{"formula": "Lu2S3", "sg": "Fddd", "xc": "HSE06", "calculated lowest direct bandgap [eV]": 2.65}
{"formula": "HfHgCuNaO4", "sg": "P2/m", "xc": "HSE06", "calculated lowest direct bandgap [eV]": 3.25, "mass per unit volume [g/cm^3]": 7.42}
{"formula": "PbLiB5O10", "sg": "P21/c", "xc": "HSE06", "calculated lowest direct bandgap [eV]": 1.87}
{"formula": "ordered Mg0.75Cd0.25S", "sg": "P-43m", "xc": "HSE06", "calculated lowest direct bandgap [eV]": 3.77, "calculated band gap with SOC [eV]": 3.74}
{"formula": "Th2NiS4", "sg": "P21", "xc": "r2SCANh", "calculated lowest direct bandgap [eV]": 1.65, "calculated band gap with SOC [eV]": 1.61, "mass per unit volume [g/cm^3]": 7.19, "energy relative to competing phases [meV per atom]": 84}
{"formula": "SiB2O5", "sg": "Pna21", "xc": "HSE06", "calculated lowest direct bandgap [eV]": 8.30}
{"formula": "BiCo3C9O9", "sg": "P63mc", "xc": "r2SCAN+rVV10", "calculated lowest direct bandgap [eV]": 2.20}
{"formula": "YCuO3", "sg": "Pbcm", "case": "no spin", "xc": "r2SCAN", "calculated lowest direct bandgap [eV]": 1.55}
{"formula": "Ba2Si2Te", "sg": "Fd-3m", "xc": "HSE06", "calculated lowest direct bandgap [eV]": 1.50, "calculated band gap with SOC [eV]": 1.45}
{"formula": "AlGa2Cs3Te6", "sg": "I-4m2", "xc": "HSE06", "calculated lowest direct bandgap [eV]": 1.48}
{"formula": "MgBaO2", "sg": "P3121", "xc": "HSE06", "calculated lowest direct bandgap [eV]": 4.88, "mass per unit volume [g/cm^3]": 4.76, "energy relative to competing phases [meV per atom]": 43}
{"formula": "Nb2TaBa2CsO10", "sg": "P4/mmm", "xc": "HSE06", "calculated lowest direct bandgap [eV]": 3.78, "calculated band gap with SOC [eV]": 3.39}
{"formula": "CmBN2", "sg": "R-3c", "xc": "HSE06", "calculated lowest direct bandgap [eV]": 3.40, "calculated band gap with SOC [eV]": 3.17}
{"formula": "Nb3AgTl4O14", "sg": "R-3m", "xc": "HSE06", "calculated lowest direct bandgap [eV]": 1.65, "calculated band gap with SOC [eV]": 1.18}
{"formula": "PbBi3Ge5O14(AsO4)", "sg": "P1", "xc": "r2SCANh", "calculated lowest direct bandgap [eV]": 4.06, "calculated band gap with SOC [eV]": 3.87, "energy relative to competing phases [meV per atom]": 43}
{"formula": "SiN2", "sg": "Pa-3", "xc": "HSE06", "calculated lowest direct bandgap [eV]": 7.34}